Calculated properties

Formula; Space group; Theory; Magnetic moment per atom [μ_B/atom]
CaCr3O4; Pm-3n; r2SCAN+U; 0.00